Computed values

L10 NbIr, -0.5% uniaxial strain along [100]
functional: DFT-PBEsol
lowest zone-centre optic mode frequency (negative when imaginary): 152.5 cm-1